First-principles data

Tl4RuO4 [C2/m]; rMS-RPBEl; total magnetic moment per atom: 0.2 μB per atom
molybdenum diphosphide (MoP2) [Cmc21], +1.6% biaxial strain in the (001) plane, other dimensions held; DFT-PBEsol; electronic density of states near the Fermi level (within about 0.2 eV): 0.178 states/eV per atom; total energy per atom referenced to zero strain: 10.52 meV per atom; average in-plane stress (tensile positive): 7.044 GPa